Simulation summary

formula, symmetry, case, theory, remark, electron band mass [m_0], expt.
SnSSe, "C2/m, #12", -, r2SCAN+D3(BJ), doubtful, 0.52, -
InAuTl2Cl6, "P-3m1, #164", -, DFT-PBE, -, 0.64, -
Sb4Se3Te3, Pmn21, +1% biaxial strain in the (010) plane, DFT (LDA), doubtful: the gap is so narrow that the bands may be inverted, 0.16, -
TaAlBa2O6, "P4/mmm, #123", biaxially strained by +2% in the (001) plane, DFT-PBEsol, doubtful, 0.43, -
ordered In0.4Ga0.6N, "C2, #5", -2% [010] uniaxial strain, DFT-PBEsol, -, 0.08, -
Na4SSe, P4/mmm, +2% biaxial strain in the (001) plane, DFT (LDA), -, 0.24, -
rutile GeO2, -, "(001) plane strained biaxially by +1%, remaining dimensions unchanged", DFT-PBE, -, 0.22, -
ordered Sn0.75Ge0.25Se, "Pm, #6", -, rev-vdW-DF2, -, 0.20, -
In2PI, "R3m, #160", at 1 gigapascals, PBE+D3, doubtful, 0.38, -
CrKSSe, "R3m, #160", -, DFT-PBE, -, 0.47, -
NiPt3Hf4Ge4, "R3m, #160", -, DFT (LDA), -, 1.10, -
rutile (TiO2), -, -, AM05, doubtful, 0.82, "TiO2 (anatase, I41/amd): electron mass 1 m_e (single crystal)"
ordered Mg0.5Zn0.5O, "R3m, #160", "(0001) plane strained biaxially by +2.4%, remaining dimensions unchanged", DFT (LDA), -, 0.24, -
Sn2GeSiO8, Pmmm, -, DFT-PBE, -, 0.20, -
sillimanite (Al2SiO5), -, -, rSCAN, -, 0.42, -
Hf2GeSiO8, C2/m, -, vdW-DF-C09, -, 0.38, -
TiSiN2O, Cm, -, DFT-PBE, -, 1.85, -
GeCO4, C2, -, DFT-PBE, -, 0.63, -
ReNaO4, "I4_1/a, #88", "(001) plane strained biaxially by +3.6%, remaining dimensions unchanged", WC, -, 3.38, -
ScY3O6, "R3, #146", biaxially strained by +0.5% in the (10-10) plane, DFT-PBEsol, -, 0.65, -
K5LiSe3, P-62m, -, PBE+D3, -, 0.29, -
SnSi5C6, "P3m1, #156", at 1.5 gigapascals, GFN1-xTB (tight binding), -, 0.74, -
WSSe, -, "freestanding sheet, +2% in-plane uniaxial strain perpendicular to the shortest lattice vector", DFT-PBEsol, -, 0.36, -
Ag2K3Rb3O2, "Pmmm, #47", -, DFT-r2SCAN, doubtful, 0.36, -
ScAl3N4, P-43m, -, DFT-r2SCAN, -, 0.67, -
ordered In0.5Al0.5Sb, "P3m1, #156", -, DFT-PBEsol, -, 0.04, -
ScCu2InO4, C2/m, -3% biaxial strain in the (010) plane, DFT-PBEsol, -, 0.53, -
cubic PbTiO3, Pm-3m, -, AM05, doubtful, 0.65, -
CSi2O6, "C2, #5", -, DFT (LDA), -, 0.55, -
Cd4HfSnO8, P2/m, -1% biaxial strain in the (010) plane, DFT-PBEsol, -, 0.17, -
AsNbO4, "Pna2_1, #33", +0.8% [001] uniaxial strain, GLLB-SC, -, 2.48, -
ordered Ge0.1Si0.9, "I-4m2, #119", "uniaxial strain ∥ [100]: +1.6%, transverse dimensions constant", DFT-PBEsol, -, 0.27, -